First-principles data

## CaCoNiGe2 [I-4m2], (100) surface, 7.9 Å film
optB88-vdW results
remark: doubtful
work function: 3.9 eV

## Ni2AgAl3 [P3m1], (11-20) surface, 4.2 Å film
LDA results
work function: 4.6 eV